* KNa2H3 [Immm]: DFT (PBEsol) (remark: doubtful) hole effective mass mh* harmonically averaged over directions 1.743 m_e
* SrP2O6 [P-31m]: DFT (LDA) calculated minimum direct band gap 5.877 eV
* Al5InAs6 [P-31m, no. 162], [1-100] axis strained uniaxially by -3%: DFT (r2SCAN) mean atomic volume 19 A^3/atom
* AlB2-type niobium diboride [P6/mmm, no. 191], biaxially strained by +1.6% in the (10-10) plane, cell otherwise fixed: PET-OMAD-S (machine-learned potential) (remark: without LO-TO splitting) highest Γ-point phonon frequency 751 1/cm
* W3Mo3SnGe [R3, no. 146]: DFT (r2SCAN) electron-phonon resistivity at 300 K 18 μΩ-cm
* Y2S [P63mc, no. 186], fixed Sc2S cell: DFT (r2SCAN) out-of-plane (c-axis) ρλ product 42.21 10⁻¹⁶ Ω m²
* HfPt4Se9Te [P3m1, no. 156], (0001) plane strained biaxially by +1.6%: rVV10 mean atomic volume 23 A^3/atom
* Cs2Zn3Zr2S8 [P-1]: DFT (PBEsol) E_f -1.2 eV atom⁻¹
* LaNiP [I41md]: MACE-MPA-0 (machine-learned potential) mean atomic volume 19 A^3/atom
* orthorhombic platinum silicide [Pnma, no. 62], under +4.5% shear between [010] and [100]: PET-MAD-S 1.6 (machine-learned potential) strain energy Es 3.046 meV/atom, shear stress σs 1.442 GPa
* ScZrS [P4/nmm]: DFT (PBEsol) compression modulus 85 GPa
* CaMg2NBi [P4/mmm, no. 123]: DFT (LDA) (remark: doubtful: the cell and its end members may not have kept one structure) alloy formation enthalpy from the Pm-3m parent compounds Ca3NBi and Mg3NBi 6.964 meV/atom
* FeSi-type ruthenium monosilicide, (111) plane strained biaxially by -2%: PET-MAD-S 1.6 (machine-learned potential) mean atomic volume 13 A^3/atom
* WSi [P213, no. 198]: DFT (r2SCAN) mean atomic volume 14 A^3/atom
* Mn2GaSi [P4/mmm, no. 123]: DFT (PBEsol) magnetization M 1.0 μB/atom
* LaTi2PdRh [I4mm]: hybrid DFT (HSE06) calculated energy band gap 0.0 eV
* La3AlO [Pm-3m, no. 221]: LAK calculated energy band gap 0.0 eV
* Ta3W2Ru [P3m1]: DFT (PBEsol) electron-phonon resistivity at 300 K 9 μΩ-cm
* MgTlO6I [P312], at 4 GPa: hybrid DFT (HSE06) (remark: without LO-TO splitting) highest Γ-point phonon frequency 765 1/cm
* Pt7Mg [Fm-3m, no. 225]: DFT (PBEsol) (remark: doubtful) electronic density of states near the Fermi level (within about 0.2 eV) 1.014 states/eV per atom
* AgCd2InS4 [I-42m, no. 121], fixed AgZn2InS4 cell: WC calculated energy band gap 1.0 eV
* Hf6Te3Se [Amm2]: DFT (LDA) calculated energy band gap 0.0 eV
* Al5P2AsSb2 [R3m]: DFT (LDA) hole effective mass mh* harmonically averaged over directions 0.238 m_e
* Y4NbV3Si4 [I-42m]: PBEsol+DMFT calculated energy band gap 0.0 eV